bare W(110) versus amorphous Si3N4 with 4.3 NH2 and 4.3 NH per nm², initial uptake of HfCl4 after the inhibitor CF3COOH (100 Pa; a full layer wherever it stays), precursor at 10 Pa / transition-state theory on optB88-vdW//r2SCAN+rVV10 (no better than guessing on published processes) (remark: r2SCAN+rVV10 missed its lab check on sticking probabilities; first steps on ideal surfaces, not a film's selectivity; one patch of a glass that a learned potential made; the slab has a lower form; this approach missed its lab check on selectivity; uptake on Si3N4 is rough; uptake on W(110) is rough) / lg of the substrate-to-substrate uptake rate ratio, W(110) divided by Si3N4, T = 150 °C: 8.9